{"formula": "amorphous HfO2 with 6.7 OH per nm²", "case": "reaction Hf(NMe2)4 → HfC8H24N4(H)* (in which the surface's O-H bond parts, with what it took from the surface in brackets; Hf(NMe2)4 = tetrakis(dimethylamido)hafnium) at a full inhibitor layer of FC6H4NH2 (bound by FC6H4NH2 + OH* → C6H5NF* + H2O; 3.3 per nm²), less one molecule per cell,, 1.19 nm² cell, gas at 10 Pa", "xc": "transition-state theory on optB88-vdW//r2SCAN+rVV10", "remark": "not checked against measurements; from a constrained structure, not a true saddle; one patch of a glass that a learned potential made; with estimated vibrations", "log10 of the rate constant from the adsorbed state in s⁻¹ at 250 °C": 10.1}
{"formula": "clean copper (111) surface", "case": "reaction Mn(iPr-amd)2 → Mn(iPr-amd)* + iPr-amd* (Mn(iPr-amd)2 = bis(N,N'-diisopropylacetamidinato)manganese), lateral cell area 1.48 nm², under 10 Pa of gas", "xc": "transition-state theory on optB88-vdW//r2SCAN+rVV10", "remark": "r2SCAN+rVV10 missed its lab check on sticking probabilities; crowded by its periodic images; from a constrained structure, not a true saddle; the adsorbed molecule has a nearly broken bond; with estimated vibrations", "log10 of the rate constant from the adsorbed state in s⁻¹ at 250 °C": 12.8, "log10 of the gross forward rate per site in s⁻¹ at 250 °C, not corrected for the reverse reaction": 4.1}
{"formula": "non-crystalline SiO2 with 4.1 surface OH groups per square nanometer", "case": "reaction O-H* + RuCpEt(CO)2 → O-Ru(C5H5)(CO)2* + C2H6 (RuCpEt(CO)2 = dicarbonyl(cyclopentadienyl)(ethyl)ruthenium) at a full inhibitor layer of bis(dimethylamino)dimethylsilane (bound by SiMe2(NMe2)2 + H* → SiC4H12N* + C2H7N; 2.1 per nm²), lateral cell area 1.45 nm², under 10 Pa of gas", "xc": "transition-state theory on rev-vdW-DF2//r2SCAN+rVV10", "remark": "not checked against measurements; a structure isn't fully relaxed; from a constrained structure, not a true saddle; one patch of a glass that a learned potential made; the slab has a lower form; with estimated vibrations", "log10 of the rate constant from the adsorbed state in s⁻¹ at 250 °C": -22.3}
{"formula": "clean tungsten (110) surface", "case": "reaction [C4H9S]* + Al(iBu)3 → iBu* + [C4H9S]Al(iBu)2 (Al(iBu)3 = triisobutylaluminium) at a full inhibitor layer of butanethiol (bound by BuSH → C4H9S* + ½ H2; 6.1 per nm²), lateral cell area 1.48 nm², under 10 Pa of gas", "xc": "transition-state theory on optB88-vdW//r2SCAN+rVV10", "remark": "not checked against measurements; an inhibitor lifts off the surface, over an unknown barrier; from a constrained structure, not a true saddle; with estimated vibrations", "log10 of the rate constant from the adsorbed state in s⁻¹ at 250 °C": -41.1}
{"formula": "TiN(111), with a full layer of NH in the places of the next N", "case": "reaction N-H* + Ru(dmbd)(CO)3 → N-Ru(CO)3(dmbd·H)* (Ru(dmbd)(CO)3 = tricarbonyl(2,3-dimethylbutadiene)ruthenium), 0.93 nm² cell, gas at 10 Pa", "xc": "transition-state theory on optB88-vdW//r2SCAN+rVV10", "remark": "r2SCAN+rVV10 missed its lab check on sticking probabilities; a structure isn't fully relaxed; crowded by its periodic images; the path was followed in a higher electronic state; with estimated vibrations", "log10 of the rate constant from the adsorbed state in s⁻¹ at 250 °C": -4.6}
{"formula": "clean ruthenium (0001) surface", "case": "reaction Hf(NMe2)4 → Hf(NMe2)3* + NMe2* (Hf(NMe2)4 = tetrakis(dimethylamido)hafnium) at a full inhibitor layer of 1-octanethiol (bound by OctSH → C8H17S* + ½ H2; 5.7 per nm²), lateral cell area 1.57 nm², under 10 Pa of gas", "xc": "transition-state theory on optB88-vdW//r2SCAN+rVV10", "remark": "not checked against measurements; from a constrained structure, not a true saddle; with estimated vibrations", "log10 of the rate constant from the adsorbed state in s⁻¹ at 250 °C": -91.7}